## Ca2Ir3PdGe4 [P-4m2], neutral Ge interstitial, 30-atom cell, from the pure elements
optB86b-vdW results
remark: doubtful: it includes the strain energy of another functional's geometry
formation energy: 2.21 eV

## SrMg2I6 [C2/m]
r²SCAN+D3(BJ) results
mean atomic volume: 38.4 Å³ per atom

## Pd4BiP [Cm]
r²SCAN+SOC results
remark: doubtful: it includes the strain energy of another functional's geometry
enthalpy of formation: -0.30 eV per atom

## K2Cu2Si3C [I4mm]
r²SCAN results
orientationally averaged effective hole mass (harmonic average): 0.685 m0

## Fe6PtPdNi4 [P4mm]
r²SCAN results
near-Fermi-level density of states (DOS, window half-width ≈ 0.4 eV): 0.678 states/eV per atom
degree of spin polarisation around EF: -57.26 %
maximum site-projected spin moment: 3.057 Bohr magnetons

## Ag2PO4 [Fddd], (001) surface, 5.9 Å film
DFT-LDA results
remark: doubtful: it includes the strain energy of another functional's geometry
E_surf: 0.80 J/m^2

## TaC [I4/mmm], P-for-C substitution, biaxial ε∥ = -1.6% on (001), doping level 1/16
GGA-PBEsol results
near-Fermi-level density of states (DOS, window half-width ≈ 0.4 eV): 0.289 states/eV per atom

## LaRhGe [I41md], (110) surface, 12.2 Å film
GGA-PBEsol results
near-Fermi-level density of states (DOS, window half-width ≈ 0.2 eV): 0.696 states/eV per atom

## LaNi6Si4 [P-6m2], neutral H interstitial, relative to the pure elements, supercell of 33 atoms
DFT-LDA results
remark: doubtful: it includes the strain energy of another functional's geometry
formation energy: 0.13 eV

## TiNiAl2 [Cmcm]
r²SCAN results
near-Fermi-level density of states (DOS, window half-width ≈ 0.2 eV): 0.518 states/eV per atom

## Sr3Mg2 [P4/mbm], La substituting for Sr (14-fold site), 1 in 24
r²SCAN results
substitutional energy: 0.48 eV

## Co2Si3 [P-3m1], (0001) surface plane, 18.5 Å slab
HLE17 results
E_vac − EF: 5.81 eV